DFT results

Crystal & Symmetry & System & Functional & Remark & Result \\
\hline
gaseous GeH2I & - & name: iodogermyl radical & ωB97M-V//ωB97X-D3(BJ) & - & change in the cation's energy on relaxing from the neutral's geometry -0.85 eV; change in the anion's energy on relaxing from the neutral's geometry -0.82 eV \\
nitrogen on the oxygen site near the interface of a-Al$_{2}$O$_{3}$ on a-InGaZnO$_{4}$ & - & d$_{int}$ = 2.5 Å (in a-InGaZnO$_{4}$, from interface #1) & DFT-HSE06 & one site in one model; the glass itself may hold the carrier; includes a wider rearrangement of the stack; this method missed its lab check & transition level above valence band of amorphous InGaZnO4 (+1/-1) 1.89 eV \\
carbon diffusion from below toward the Rh(111) surface & - & 1.8 C atoms/nm², from the most stable subsurface site within 2.15 Å of the surface to the most stable surface site & r²SCAN+rVV10 + harmonic transition-state theory on rescaled rev-vdW-DF2 geometries and vibrations & the slab may have a lower magnetic state & log10 of the rate constant in s⁻¹ (200 °C) 4.6; log10 of the rate constant in s⁻¹ (300 °C) 6.0; log10 of the rate constant in s⁻¹ (400 °C) 7.1 \\
N vacancy in the near-interface region of Si$_{3}$N$_{4}$ on polar-face GaN & - & 0.8 Å into the GaN from interface 2, the N face, (000-1), of GaN against Si3N4, total charge +2, reaction: H in the N vacancy → the vacancy + H on a nearby anion & DFT-HSE06 & one path at one site in one model; not checked against measurements & forward barrier 1.85 eV; reverse barrier 3.59 eV; reaction energy (final less initial state) -1.73 eV \\
surface reaction BOC(CH$_{3}$)(CHC(CH$_{3}$)(O))(ads) → acac(ads) + B(ads) on Mo(321) & - & acac: acetylacetonate & harmonic transition-state theory on optB88-vdW//rev-vdW-DF2 & the same calculation in rev-vdW-DF2 missed its lab check on barriers & log10 of the forward rate constant in s⁻¹ (200 °C) 6.9; log10 of the forward rate constant in s⁻¹ (300 °C) 7.9; log10 of the forward rate constant in s⁻¹ (400 °C) 8.7; log10 of the backward rate constant in s⁻¹ (300 °C, per site at unit coverages) 6.5 \\
platinum silicide (PtSi) & Pnma & suspended 0.44 nm diameter [001]-oriented nanowire, 6 atoms/cell, cell formula Pt$_{3}$Si$_{3}$, 300 K, I ∥ wire axis & PBEsol + non-self-consistent spin-orbit coupling on rescaled r²SCAN geometries & not checked against measurements; partly reconstructed from the ideal cut & ballistic conductance (Fermi level shifted by -0.2 eV) 1.14 G₀; ballistic conductance (Fermi level shifted by -0.1 eV) 0.266 G₀; ballistic conductance (Fermi level shifted by +0.1 eV) 0.241 G₀; ballistic conductance (Fermi level shifted by +0.2 eV) 0.940 G₀ \\
an O vacancy in amorphous In-Ga-Zn oxide (In:Ga:Zn = 1:3:2) & - & - & HSE06 (relaxed in HSE06) & a learned potential made the glass; probably too shallow; leaves out levels buried in the valence band & standard deviation over sites of the filled Kohn-Sham defect level (charge 0) 0.26 eV \\
CH$_{2}$NH* → CH$_{2}$* + NH* on Ni-terminated δ-Ni$_{2}$Si(100) (b < a < c) & - & - & harmonic transition-state theory on rev-vdW-DF2 & this method missed its lab check on barriers & log10 of the forward rate constant in s⁻¹ (200 °C) -1.0; log10 of the forward rate constant in s⁻¹ (300 °C) 1.5; log10 of the forward rate constant in s⁻¹ (400 °C) 3.3; log10 of the backward rate constant in s⁻¹ (300 °C, per site at unit coverages) 3.0; log10 of the reaction probability per collision from the gas (300 °C) -3.1 \\
N on O's site in amorphous In-Ga-Zn oxide (In:Ga:Zn = 2:3:1) & - & at an O site originally bonded to Ga at 1.86 Å, Zn at 2.05 Å, In at 2.10 Å, In at 2.30 Å & HSE06 (relaxed in HSE06) & a learned potential made the glass; not checked against measurements, and a related check on crystals missed; one site in one model & transition level below conduction band (+1/0) 0.29 eV; transition level below conduction band (0/-1) 1.36 eV; transition level above valence band (+1/-1) 1.75 eV; transition level above valence band (+1/0) 2.29 eV; transition level above valence band (0/-1) 1.21 eV \\
gas-phase dissociative ionization e⁻ + Se(NH2)(OiPr) → Se(NH2) + OiPr⁺ (rearranged) + 2 e⁻ & - & - & CCSD(T)//ωB97X-D3(BJ) & not checked against measurements & thermochemical threshold energy at 0 K 8.07 eV \\
GaN & P63mc & interstitial Cu at the threading edge (a-type) dislocation, Burgers vector 1/3⟨11-20⟩, line along [0001], glide plane (1-100), core structure: 5/7 ring, one defect per 10.4 Å of line & HSE06 on r²SCAN geometries & the same calculation in r2SCAN missed its lab check in Si & binding energy to the dislocation (positive if they attract, Fermi level 1.6 eV above the valence band) 3.37 eV; binding energy to the dislocation (positive if they attract, Fermi level 2.8 eV above the valence band) 5.17 eV \\
monoclinic zirconium dioxide & P2$_{1}$/c & Mg-on-Zr substitution paired with an O vacancy, charge 0, on the O site with 3 Zr at 2.05 to 2.16 Å, atom: Zr with 6 O at 2.04 to 2.23 Å, 2.3 Å from the defect & r²SCAN ΔSCF & such values missed their lab check, which had only other elements & core-level Zr 3d binding-energy shift (relative to the perfect crystal) 0.21 eV; initial-state part of the Zr 3d shift (relative to the perfect crystal) 0.22 eV; final-state (screening) part of the Zr 3d shift (relative to the perfect crystal) -0.01 eV \\